## bixbyite In2O3 (space group No. 206), Mg-on-In substitution (Mg_{In}), charge -1, on the In site with 6 O at 2.18 Å
r²SCAN results
remark: such values missed their lab check
initial-state O 1s core-level binding-energy shift relative to the perfect crystal, averaged over 6 atoms 2.1 Å from the defect center: -0.79 eV

## low quartz (SiO2), pair made of a Hf-on-Si substitution and a F-on-O substitution (Hf_{Si}–F_{O}), charge +1
r²SCAN results
remark: such values missed their lab check
O 1s binding energy shift relative to defect-free bulk in the initial-state approximation (single atom 1.8 Å from the defect centre): 0.44 eV
initial-state ΔE_B(O 1s), defective minus perfect crystal, for a single atom 1.9 Å from the defect centre (lower signed value of 2 site types there): 0.53 eV
O 1s BE shift vs. defect-free bulk in the initial-state approximation (single atom 1.9 Å from the defect centre, higher-valued of 2 environments at this distance): 0.60 eV
Si 2p binding energy shift relative to defect-free bulk in the initial-state approximation (single atom 3.0 Å from the defect centre): 0.76 eV
Si 2p binding energy shift relative to defect-free bulk in the initial-state approximation (single atom 3.2 Å from the defect centre): 0.68 eV
Si 2p binding energy shift relative to defect-free bulk in the initial-state approximation (single atom 3.3 Å from the defect centre): 0.54 eV

## α-Al2O3 (space group No. 167), pair made of a C-on-O substitution and a C-on-Al substitution (C_{O}–C_{Al}), charge -1
r²SCAN results
remark: such values missed their lab check
initial-state O 1s core-level binding-energy shift relative to the perfect crystal, averaged over 2 atoms 1.9 Å from the defect center: 1.20 eV
initial-state O 1s core-level binding energy shift relative to pristine bulk for an atom 2.7 Å from the defect center (3rd highest value among 3 inequivalent site types at that distance): -1.81 eV
initial-state O 1s core-level binding energy shift relative to the pristine crystal for an atom 2.7 Å from the defect center (2nd highest value among 3 inequivalent site types at that distance): -0.45 eV
oxygen 1s initial-state core-level shift (CLS) in binding energy with respect to the pristine crystal, for the one atom with the highest value among 3 inequivalent types 2.7 Å from the center of the defect: -0.35 eV
initial-state ΔE_B(O 1s), defective minus perfect crystal, for a single atom 2.8 Å from the defect centre (lower signed value of 2 site types there): -1.68 eV
O 1s BE shift vs. defect-free bulk in the initial-state approximation (single atom 2.8 Å from the defect centre, higher-valued of 2 environments at this distance): -0.56 eV

## InGaZnO4 (space group P2/m), S on O's site, Ga and Zn ordered in rows, charge 0, on the O site with 1 Ga at 1.94 Å and 3 In at 2.21 to 2.23 Å
r²SCAN results
remark: such values missed their lab check
mean O 1s BE shift vs. defect-free bulk in the initial-state approximation (2 atoms 3.0 Å from the defect centre, lower-valued of 2 groups at this distance): -0.04 eV
average initial-state O 1s core-level shift (CLS, binding-energy scale) from pristine bulk for 3 atoms in the shell 3.0 Å from the defect center, higher in value of the shell's 2 environments: 0.04 eV
O 1s binding energy shift relative to defect-free bulk in the initial-state approximation (single atom 3.1 Å from the defect centre): -0.01 eV
initial-state O 1s core-level binding-energy shift relative to the perfect crystal, averaged over 5 atoms 3.3 Å from the defect center: -0.06 eV
O 1s binding energy shift relative to defect-free bulk in the initial-state approximation (single atom 4.2 Å from the defect centre): 0.23 eV
O 1s binding energy shift relative to defect-free bulk in the initial-state approximation (single atom 4.6 Å from the defect centre): 0.14 eV

## monoclinic HfO2 (space group No. 14), pair made of the H interstitial and a F-on-O substitution (H_{i}–F_{O}), charge -2, on the O site with 4 Hf at 2.14 to 2.25 Å
r²SCAN results
remark: such values missed their lab check
O 1s binding energy shift relative to defect-free bulk in the initial-state approximation (single atom 2.3 Å from the defect centre): -0.70 eV
O 1s binding energy shift relative to defect-free bulk in the initial-state approximation (single atom 2.7 Å from the defect centre): -0.29 eV
initial-state O 1s core-level binding-energy shift relative to the perfect crystal, averaged over 2 atoms 2.8 Å from the defect center: -0.53 eV
O 1s binding energy shift relative to defect-free bulk in the initial-state approximation (single atom 2.9 Å from the defect centre): -0.40 eV
O 1s binding energy shift relative to defect-free bulk in the initial-state approximation (single atom 3.2 Å from the defect centre): -0.47 eV
mean O 1s BE shift vs. defect-free bulk in the initial-state approximation (2 atoms 3.3 Å from the defect centre, lower-valued of 2 groups at this distance): -0.51 eV

## monoclinic ZrO2 (space group No. 14), pair made of the H interstitial and a C-on-O substitution (H_{i}–C_{O}), charge -1, on the O site with 4 Zr at 2.15 to 2.27 Å
r²SCAN results
remark: such values missed their lab check
mean O 1s BE shift vs. defect-free bulk in the initial-state approximation (2 atoms 2.5 Å from the defect centre, lower-valued of 2 groups at this distance): -0.23 eV
O 1s BE shift vs. defect-free bulk in the initial-state approximation (single atom 2.5 Å from the defect centre, higher-valued of 2 environments at this distance): -0.19 eV
O 1s binding energy shift relative to defect-free bulk in the initial-state approximation (single atom 2.7 Å from the defect centre): -0.27 eV
O 1s binding energy shift relative to defect-free bulk in the initial-state approximation (single atom 2.8 Å from the defect centre): -0.20 eV
mean O 1s BE shift vs. defect-free bulk in the initial-state approximation (2 atoms 3.1 Å from the defect centre, lower-valued of 2 groups at this distance): -0.24 eV
O 1s BE shift vs. defect-free bulk in the initial-state approximation (single atom 3.1 Å from the defect centre, higher-valued of 2 environments at this distance): -0.16 eV

## ordered Hf0.5Zr0.5O2 (space group No. 7), pair made of a vacancy on the Zr sublattice and a F-on-O substitution (V_{Zr}–F_{O}), polar orthorhombic phase, Hf and Zr in alternate (001) planes, charge -3, on the O site with 2 Zr at 2.04 to 2.16 Å and 1 Hf at 2.13 Å
r²SCAN results
remark: such values missed their lab check
O 1s binding energy shift relative to defect-free bulk in the initial-state approximation (single atom 2.3 Å from the defect centre): -1.02 eV
O 1s binding energy shift relative to defect-free bulk in the initial-state approximation (single atom 2.6 Å from the defect centre): -0.96 eV
initial-state ΔE_B(O 1s), defective minus perfect crystal, for a single atom 2.8 Å from the defect centre (lower signed value of 2 site types there): -1.20 eV
O 1s BE shift vs. defect-free bulk in the initial-state approximation (single atom 2.8 Å from the defect centre, higher-valued of 2 environments at this distance): -1.11 eV
O 1s binding energy shift relative to defect-free bulk in the initial-state approximation (single atom 2.9 Å from the defect centre): -0.41 eV
initial-state O 1s core-level binding energy shift relative to pristine bulk for an atom 3.1 Å from the defect center (3rd highest value among 3 inequivalent site types at that distance): -1.15 eV

## rutile SnO2 (space group P42/mnm), In on Sn's site, charge -1
r²SCAN results
remark: such values missed their lab check
mean O 1s BE shift vs. defect-free bulk in the initial-state approximation (4 atoms 2.1 Å from the defect centre, lower-valued of 2 groups at this distance): -0.83 eV
average initial-state O 1s core-level shift (CLS, binding-energy scale) from pristine bulk for 2 atoms in the shell 2.1 Å from the defect center, higher in value of the shell's 2 environments: -0.74 eV
initial-state O 1s core-level binding-energy shift relative to the perfect crystal, averaged over 4 atoms 3.6 Å from the defect center: -0.32 eV

## alpha-quartz GeO2, Mg-on-Ge substitution (Mg_{Ge}), charge -2
r²SCAN results
remark: such values missed their lab check
initial-state O 1s core-level binding-energy shift relative to the perfect crystal, averaged over 4 atoms 1.9 Å from the defect center: -3.14 eV
initial-state Ge 2p core-level binding-energy shift relative to the perfect crystal, averaged over 2 atoms 3.1 Å from the defect center: -1.83 eV
initial-state Ge 2p core-level binding-energy shift relative to the perfect crystal, averaged over 2 atoms 3.2 Å from the defect center: -1.85 eV
O 1s binding energy shift relative to defect-free bulk in the initial-state approximation (single atom 3.3 Å from the defect centre): -1.11 eV
mean O 1s BE shift vs. defect-free bulk in the initial-state approximation (2 atoms 3.4 Å from the defect centre, lower-valued of 2 groups at this distance): -1.39 eV
O 1s BE shift vs. defect-free bulk in the initial-state approximation (single atom 3.4 Å from the defect centre, higher-valued of 2 environments at this distance): -1.10 eV

## wurtzite ZnO (space group P63mc), Si on Zn's site next to Sn on Zn's site, charge +2
r²SCAN results
remark: such values missed their lab check
O 1s binding energy shift relative to defect-free bulk in the initial-state approximation (single atom 1.3 Å from the defect centre): 0.95 eV
O 1s binding energy shift relative to defect-free bulk in the initial-state approximation (single atom 1.9 Å from the defect centre): 1.78 eV
initial-state O 1s core-level binding-energy shift relative to the perfect crystal, averaged over 2 atoms 2.7 Å from the defect center: 1.22 eV
initial-state O 1s core-level binding-energy shift relative to the perfect crystal, averaged over 2 atoms 2.9 Å from the defect center: 1.62 eV
O 1s binding energy shift relative to defect-free bulk in the initial-state approximation (single atom 3.7 Å from the defect centre): 0.84 eV
O 1s binding energy shift relative to defect-free bulk in the initial-state approximation (single atom 4.7 Å from the defect centre): 0.76 eV

## beta-Ga2O3, F-on-O substitution (F_{O}), charge +1, on the O site with 3 Ga at 1.84 to 1.94 Å
r²SCAN results
remark: such values missed their lab check
O 1s binding energy shift relative to defect-free bulk in the initial-state approximation (single atom 3.1 Å from the defect centre): 0.47 eV